orthorhombic LaHfFe2 [Pmmn, orthorhombic] by r²SCAN -> magnetization M 0.00 Bohr magnetons per atom
CaCr6Sn [P21/m] by r²SCAN -> E_form -0.12 eV/atom
Y2ScN3 [C2/m] by r²SCAN -> mass per unit volume 5.30 g/cm3, cohesive energy per atom 6.33 eV/atom
rhombohedral Co4Ni [R-3m, rhombohedral] by r²SCAN -> modulus of rigidity (G) 109 GPa, E-modulus 280 GPa